According to rev-vdW-DF2, substitutional Nb on the Ti site in freestanding TiS$_3$ monolayer has a most stable charge state for E$_F$ at midgap of 0.00 e. At the rev-vdW-DF2 level, NH$_3$/Ti$_5$Si$_3$(0001) with mixed Si/Ti termination (remark: the program warned about an electronic state) shows a minimum adsorbate–surface N–Ti distance of 2.24 Å and a N–H bond distance in the adsorbate of 1.02 Å. At the ωB97X-D3(BJ) level, the gas-phase ligand-exchange reaction SnCl$_4$ + SiH$_3$N(CH$_3$)$_2$ → Sn(N(CH$_3$)$_2$)Cl$_3$ + SiH$_3$Cl shows a ΔS of reaction at 1 bar and 298 K of 2.5 J/(mol K) and a zero-point energy correction to the reaction enthalpy of -0.7 kJ mol⁻¹. At the r2SCAN+rVV10 level, tetragonal P42/nmc HfO$_2$ with In substituting 18.8% of the cation sites and charge-compensating vacancies on 4.69% of the O sites (stress-free, one quasi-random Hf26In6O61 cell) (remark: this method missed its lab check; the tetragonal cell is distorted, and is tetragonal only on average) shows an E − E_Pca2_1 of -24.2 meV per formula unit. According to transition-state theory on optB88-vdW//r2SCAN+rVV10, hexafluoroacetylacetone (enol) adsorbed on bare W(110) surface (1.13 nm² cell, gas at 10 Pa) (remark: not checked against measurements) has a log10 of the equilibrium fractional coverage of the molecular (non-dissociated) precursor state at 250 °C, ignoring its reactions of 0.0. At the LAK ΔSCF on r2SCAN geometries level, an In atom (with a share of the trapped electrons; neighbours O at 2.12, 2.15, 2.18 and 2.29 Å; nearest metal Ga at 2.66 Å; 1.68 Å from the defect) at an O vacancy holding one H (charge -1; as H on metal; the missing O was bonded to 3 In and 1 Zn; nearest metals Ga at 1.6 Å, In at 1.7 Å, In at 2.4 Å, Zn at 3.0 Å and In at 3.6 Å) in amorphous In-Ga-Zn-O (In:Ga:Zn = 2:1:1) (remark: not checked against measurements; a learned potential made the glass; metals trap two of the electrons, and in HSE06 such forms are almost never as stable as charge +1; without the cell's charged background, about 0.2 eV higher per unit of positive charge) shows a XPS chemical shift ΔE$_b$ of the In 3d level relative to its mean in the defect-free film of -0.51 eV. According to rev-vdW-DF2, the reaction CH3CH(CH3)NCHCNC(CH2)CH3* → CH3CH(CH3)NCHCNC(CH2)CH2* + H* on Ni(111) (remark: this method missed its lab check) has an activation barrier relative to the adsorbed reactant of 0.54 eV. At the DD-PBE0 on HSE06 geometries level, P on Ge's site next to a vacancy of Si in zinc-blende SiGe (F-43m) (an ordered alloy, charge -1, spin 1, about C3v symmetry, nucleus: Si with 4 Ge at 2.40 to 2.41 Å, 6.23 Å from the atom with the most spin, mean of 6 alike) (remark: the ground state is unsure; the isotropic part lacks core polarization) shows an isotropic ²⁹Si hyperfine parameter A$_{iso}$ of -5.17 MHz and an axial spin-dipolar term b of the ²⁹Si A-tensor (A∥ = a$_{iso}$ + 2b) of -1.17 MHz. According to RPBE, Si substituting for W at the coincidence interface of tetragonal WSi2(110) with Si-terminated 3C-SiC(111) (one antisite atom per 0.71 nm², matched at 4:9 surface cells, rotated by 0.2°, SiC strained by -1.7% and -2.5%) (remark: not checked against measurements; an idealized interface, with no sites tried inside the SiC) has a lowest segregation energy, referenced to a substitutional site in bulk WSi$_2$ (negative values favour segregation) of -2.68 eV. At the r2SCAN level, tetragonal (P42/nmc) ZrO2 with Be on 3.12% of the cation sites and compensating vacancies on 1.56% of the O sites (clamped to the polar phase's (111) plane at 0% biaxial strain, in its own lowest orientation, one quasi-random Zr31BeO63 cell) (remark: not checked against measurements) shows a shortest axis of the pseudocubic unit cell of 5.083 Å, an intermediate pseudocubic lattice parameter of 5.096 Å and a longest pseudocubic lattice constant of 5.215 Å. According to r2SCAN, the Σ9 (111)/(-1-15)[1-10] asymmetric tilt grain boundary in CsCl-type RhAl (remark: not checked against measurements) has an E$_{GB}$ of 1.756 J m⁻² and a V$_{exc}$ per unit area of 0.47 Å. At the RPBE level, the Σ25 (710)[001] symmetric tilt grain boundary in fcc Rh (remark: not checked against measurements) shows an ideal work of separation of 3.09 J m⁻². At the PBE0-D3(BJ)//ωB97X-D3(BJ) level, the reactant complex of the gas-phase oxidative addition Rh(acac)(CO) + N2H4 → Rh(acac)(NH2)2(CO) (singlet; acac: acetylacetonate) (remark: not checked against measurements) shows a H − H(separated reactants) at 298 K of -168.2 kJ mol⁻¹. At the ωB97M-V//ωB97X-D3(BJ) level, the gas-phase ion-pair formation e⁻ + Ni(CO)4 → Ni(CO)3⁻ + CO⁺ + e⁻ (remark: not checked against measurements) shows a minimum energy thermochemically required for the reaction at 0 K of 14.30 eV. At the rev-vdW-DF2 level, adsorbed SiI$_4$ on Si-terminated Mo$_3$Si(110) (remark: some starts fell apart, so it may be short-lived) shows an adsorption zero-point energy difference, adsorbed minus free state of 0 eV, an adsorbate net charge from Bader charge analysis of -0.59 e, a work function change upon adsorption at one adsorbate per 1.35 nm² of 0.30 eV and a highest-frequency harmonic mode of the adsorbate of 342 cm-1. According to RPBE//rev-vdW-DF2, the reaction CH2C* → CH2* + C* on Al-terminated θ-CuAl2(001) has an activation barrier relative to the adsorbed reactant of 1.76 eV. At the rev-vdW-DF2 level, the sublimation Al2(C7H17N2O)2(Me)4(s) → Al2(C7H17N2O)2(Me)4(g) (C7H17N2O has SMILES CN(C)CC([O-])CN(C)C) (molecular crystal, space group P-1, 1 formula unit per primitive cell, hypothetical packing copied from the In analogue, an ordered model of a disordered crystal) (remark: this method missed its lab check on differences between like compounds; this functional's sublimation energies depend on the pseudopotentials) shows a static energy of sublimation ΔE$_{sub}$, phonons and molecular vibrations excluded of 132.7 kJ mol⁻¹, a sublimation enthalpy at 298 K from the static energy with a −2RT correction of 127.8 kJ mol⁻¹, a crystal dissociation energy into unrelaxed monomers of 155.5 kJ mol⁻¹ and an intramolecular energy change on going from the crystal conformation to the relaxed gas-phase conformation of -22.8 kJ mol⁻¹. According to rev-vdW-DF2, the reaction 3 RhCl(PF3)2(g) + 11 SiH3Cl(g) → Rh3Si4(s) + 6 PF3(g) + 7 SiCl2(g) + 33/2 H2(g) (remark: this method missed its lab check, putting depositions too far uphill) has a reaction energy from total electronic energies of 0.93 eV, a Gibbs reaction energy at 200 °C, all gases at 1 bar each of -9.42 eV, a Gibbs reaction energy at 300 °C, all gases at 1 bar each of -11.32 eV and a Gibbs reaction energy at 400 °C, all gases at 1 bar each of -13.23 eV. At the optB88-vdW//r2SCAN+rVV10 level, the reaction N-H* + MoOCl4 → N-MoOCl3* + HCl on AlN(0001) fully covered by NH$_2$ and NH$_3$ in a 3:1 ratio, one per top Al site (1.00 nm² cell) (remark: r2SCAN+rVV10 missed its lab check on barriers; other bonds change too; the polar slab has an unscreened field) shows a transition-state energy relative to the separated reactants of -0.12 eV. At the ωB97X-D3(BJ) level, gas-phase HCl activation by CoCl$_2$ through oxidative addition to yield CoHCl$_3$ (remark: spin-contaminated; a species has a lower, rearranged form) shows a q(Co) (Hirshfeld, product) of 0.24 e. At the scalar-relativistic r2SCAN level, an isolated pair of neutral S and Xe atoms (lowest electronic state found) shows an energy separation of the two lowest-lying electronic configurations found at an internuclear distance of 0.25 Å of 0.34 eV, an energy separation of the two lowest-lying electronic configurations found at an internuclear distance of 0.3 Å of 0.96 eV, an energy separation of the two lowest-lying electronic configurations found at an internuclear distance of 0.35 Å of 0.48 eV, an energy separation of the two lowest-lying electronic configurations found at an internuclear distance of 0.5 Å of 0.47 eV, an energy separation of the two lowest-lying electronic configurations found at an internuclear distance of 0.9 Å of 0.59 eV and an energy separation of the two lowest-lying electronic configurations found at an internuclear distance of 2.4 Å of 0.67 eV. At the rev-vdW-DF2 level, the reaction Mo(N(CH3)2)3* → Mo(N(CH3)2)2* + N(CH3)2* on Mo(111) (remark: this method missed its lab check) shows an activation barrier relative to the adsorbed reactant of 0.08 eV. According to detailed balance with unit sticking on rev-vdW-DF2, SiBr$_3$Cl(ads) on Si-terminated TiSi$_2$(111), C54 phase (remark: this method missed its lab check on binding energies) has a log10(k$_{des}$/s⁻¹) at 200 °C of 12.6, a log10(k$_{des}$/s⁻¹) at 300 °C of 13.3 and a log10(k$_{des}$/s⁻¹) at 400 °C of 13.7. At the rev-vdW-DF2 level, the dissociation of adsorbed SiI$_2$N(CH$_3$)$_2$ into adsorbed N(CH$_3$)$_2$ and SiI$_2$ on the Si-terminated NbSi$_2$(10$\bar{1}$2) surface (remark: this method missed its lab check) shows an activation barrier relative to the adsorbed reactant of 0.50 eV.